Co3Si (space group P63/mmc), Ag substituting for Co, 1 in 18 by PBEsol -> substitution energy 2.11 eV
hexagonal Sc2Al (space group P6_3/mmc, No. 194), Zn incorporated on the Al sublattice, 1-in-12 replacement by r2SCAN -> substitution energy 0.27 eV
orthorhombic CuZnAs (space group Cmc2_1, No. 36), S incorporated on the As sublattice, 1-in-8 replacement by MS1 (remark: doubtful: it includes the strain energy of another functional's geometry) -> substitution energy 0.40 eV
triclinic Cd5ZnSe6 (space group P1, No. 1), Au incorporated on the Cd sublattice (site 1 of 5), 1-in-10 replacement by PBEsol -> substitution energy 2.00 eV
tetragonal YZr4Ru5 (space group P4/mmm, No. 123), Sc incorporated on the Y sublattice, 1-in-4 replacement by r2SCAN+D3(BJ) -> substitution energy -0.53 eV
monoclinic PtPdSi (space group Pm, No. 6), Ga incorporated on the Pt sublattice (site 1 of 3), 1-in-12 replacement by PBEsol -> substitution energy 1.84 eV
B1 PuSe, W incorporated on the Pu sublattice, 1-in-16 replacement by PBEsol (remark: doubtful) -> substitution energy 5.50 eV
rhombohedral YSc4CuS8 (space group R3m, No. 160), Br incorporated on the S sublattice (next to 1 Cu and 3 Sc), 1-in-16 replacement by r2SCAN+D3(BJ)-ATM -> substitution energy 0.48 eV